Na on Al's site in YAG (Y3Al5O12) (Ia-3d) (on the 16a site with 6 O neighbours at a mean 1.92 Å) was studied in DD-RSH-CAM (remark: a charge may not be stable; the host's gap may be too wide), where its (1-/0) defect level above the top of the valence band equals 2.49 eV and its (1-/0) defect level below the bottom of the conduction band equals 5.60 eV.

Within r2SCAN+rVV10//rev-vdW-DF2, H$_{2}$* on Si-terminated TaSi$_{2}$(10-12) (remark: the same calculation in rev-vdW-DF2 missed its lab check) is found to have an energy of adsorption (negative = exothermic) of -0.05 eV.

the gas-phase reaction SnCl2 + HF → SnFCl + HCl was studied in ωB97M-V//PBE0-D3(BJ) (remark: not checked against measurements; the saddle lies below the separated products; the reactants first form a complex; the barrier from the reactants' complex may be much higher), where its ΔH^‡ at 298 K for one step, referenced to isolated reactants equals -7.5 kJ mol⁻¹, its apparent Gibbs free energy barrier of the single step at 298 K and 1 bar, relative to infinitely separated reactants equals 32 kJ mol⁻¹, its apparent Gibbs free energy barrier of the single step at 500 K and 1 bar, relative to infinitely separated reactants equals 60 kJ mol⁻¹ and its apparent Gibbs free energy barrier of the single step at 700 K and 1 bar, relative to infinitely separated reactants equals 88 kJ mol⁻¹.

The reaction phenol → C6H5O* + H* (by C-H scission, with the H going to the surface's N) on clean TiN (100) facet (1.16 nm² supercell) was studied in RPBE//r2SCAN+rVV10 (remark: r2SCAN+rVV10 missed its lab check on barriers), where its activation barrier relative to the adsorbed state equals 1.10 eV and its E$_{TS}$ − E(separated reactants) equals 1.45 eV.

Within r2SCAN-D4//ωB97X-D3(BJ), gaseous FeI2(CO)2⁺ (quartet, rearranged, cation of: dicarbonyldiiodoiron) is found to have a ΔE(quartet → sextet) excluding zero-point energy of 0.21 eV.

Within ωB97X-D3(BJ), gaseous Hf(OSi(NH2)3)(CH3O)2Cp is found to have a μ$_{tot}$ of 1.48 D.

Within r²SCAN, an O atom (bonded to 4 In; 3.07 Å from the defect) at interstitial H (charge -1; as a hydroxyl; nearest metals In at 2.2 Å, Zn at 2.4 Å, Zn at 2.5 Å, In at 2.5 Å and In at 2.9 Å) in amorphous In-Ga-Zn-O (In:Ga:Zn = 5:1:6) (remark: not checked against measurements; a learned potential made the glass; metals trap two of the electrons, and in HSE06 such forms are almost never as stable as charge +1; includes a lasting rearrangement of the glass; without the cell's charged background, about 0.2 eV higher per unit of positive charge; with the core hole its sign may differ) is found to have an O 1s BE shift (initial state only) vs. mean O BE of the defect-free film of 0.07 eV and an initial-state contribution to the O 1s binding energy shift, referenced to the same atom with no defect present of -0.05 eV.

the gas-phase reaction Si(CH3)3(OC(CH3)(CHC(CH3)(O))) → Si(CH2)(CH3)(OC(CH3)(CHC(CH3)(O))) + CH4 was studied in r2SCAN-D4//PBE0-D3(BJ) (remark: the same calculation in ωB97M-V missed its lab check on main-group barriers), where its transition-state enthalpy relative to reactants at 298 K, one step equals 284.9 kJ mol⁻¹.

the aqueous cleavage of the Zr-O bond of ZrF3-OZr(OH)3 (a cluster model of ZrO2) by H2O2 (keeping its O-O bond) (3 further explicit waters, etchant at 1 mol/L, a path on which the metal first binds the new group) was studied in LC-ωPBE-D3(BJ)/SMD//B3LYP-D4 (remark: this method missed its lab check; in ωB97M-V/SMD it lies below a neighboring minimum, so is no barrier from that side; includes the metal's uptake of water; the metal may hold too few waters; forms with a further bridge, which can be much lower, were left out), where its relative Gibbs energy of TS3 at 25 °C (Zr-O bond formation and H transfer, separated reactants = 0) equals -93.7 kJ mol⁻¹.

the reaction HI* + O* → OH* + I* on Al-terminated γ-TiAl(110) was studied in RPBE//rev-vdW-DF2 (remark: not checked against measurements), where its reaction energy relative to isolated adsorbed species, without coadsorbate interactions equals -0.56 eV.

the aqueous conversion of [Cu(C3H5NO2S)(H2O)3] (square pyramidal, doublet, ligand bound by 1 amine N and 1 thiol S) to [Cu(C3H5NO2S)(H2O)2] (square planar, doublet, ligand bound by 1 amine N and 1 thiol S) (balanced by liquid water; ligand, in any protonation state: L-cysteinate) was studied in PBE0-D3(BJ)/SMD//B3LYP-D4 with no outer waters (remark: not checked against measurements), where its standard Gibbs free energy change at 25 °C equals 6.2 kJ mol⁻¹.

Within ωB97M(2)//PBE0-D3(BJ), the gas-phase reaction SnH3(NHMe) → SnH3 + NHMe (remark: not checked against measurements) is found to have a bond dissociation enthalpy, ΔH_298 of 282.3 kJ mol⁻¹.